Compound, Space group, System, Method, Isotropic part of the nitrogen-14 hyperfine tensor [MHz], ¹⁴N anisotropic hyperfine constant b (A∥ = a + 2b) [MHz], ¹⁴N nuclear quadrupole coupling constant [MHz], Integrated spin magnetization in the atom's Voronoi volume [electrons]
β-Si3N4, P63/m, "defect pair of a substitutional O impurity at the N site and a N vacancy, charge -1, spin 1/2, on the N site with 3 Si at a mean 1.73 Å and the N site with 3 Si at a mean 1.74 Å, about Cs symmetry, nucleus: N with 3 Si at 1.72 to 1.74 Å, 3.77 Å from the atom with the most spin, mean of 2 alike", DD-PBE0 on HSE06 geometries, 2.13, 0.56, -2.34, 0.016
wurtzite GaN, P63mc, "defect pair of a substitutional O impurity at the N site and a Ga vacancy, charge -1, spin 1/2, about C1 symmetry, nucleus: N with 4 Ga at 1.95 to 1.96 Å, 2.98 Å from the atom with the most spin", DD-PBE0 on HSE06 geometries, 3.83, 2.22, 0.09, 0.038